When a Nb_{Hf} center in HfSnSi2O7 (space group C2, #5) (optimal growth conditions for forming the defect) is calculated with r2SCAN with HSE06 band edges, the formation energy at the VBM for charge state +1 is -1.54 eV, the formation energy at the VBM for charge state 0 is 0.73 eV, the formation energy at the VBM for charge state -1 is 3.68 eV, the formation energy at the VBM for charge state -2 is 6.92 eV and the formation energy at the VBM for charge state -3 is 10.29 eV. We ran r2SCAN with HSE06 band edges on Zr vacancy in ZrTiO4 (space group P2/c) (in the growth that favours it most) and found that its formation energy at the VBM for charge state +4 is 2.98 eV. We ran r2SCAN with HSE06 band edges on a Nb_{Hf} center in Hf2ON2 (space group P1, #1) (at (0.51, 0.0, 0.49) on Wyckoff site 1a, growth optimized to form this defect) and found that its formation energy at the VBM for charge state +1 is -1.45 eV, its formation energy at the VBM for charge state 0 is 1.19 eV and its formation energy at the VBM for charge state -1 is 3.96 eV. When a C_{O} center in Bi2TeO6 (space group P21/c, #14) (Wyckoff 4e, x = 0.31, y = 0.15, z = 0.01, equilibrated with the competing phases the compound would decompose into) is calculated with r2SCAN with HSE06 band edges, the formation energy at the VBM for charge state +4 is -2.10 eV and the formation energy at the VBM for charge state +3 is 0.47 eV. When a C_{O} center in α-PbO2-type TiO2 (optimal growth conditions for forming the defect) is calculated with r2SCAN with HSE06 band edges (remark: further charges may be stable), the formation energy at the VBM for charge state +2 is -1.79 eV. We ran r2SCAN with HSE06 band edges on Mo on V's site in AgMgVO4 (space group Pnma) (in equilibrium with the phases into which the crystal would decompose) (remark: further charges may be stable) and found that its formation energy at the VBM for charge state +1 is -0.92 eV and its formation energy at the VBM for charge state 0 is 2.07 eV. When O on Br's site in ZnBr2 (space group I41/acd) (site 16d at 0 0.25 0.0, in the growth that favours it most) is calculated with r2SCAN+rVV10 with HSE06 band edges, the formation energy at the VBM for charge state +2 is 2.34 eV and the formation energy at the VBM for charge state +1 is 2.14 eV. When a Mn_{Cu} center in LaCuSe2 (space group P21/c, #14) (optimal growth conditions for forming the defect) is calculated with r2SCAN with HSE06 band edges (remark: further charges may be stable), the formation energy at the VBM for charge state +1 is 0.10 eV and the formation energy at the VBM for charge state 0 is 1.51 eV.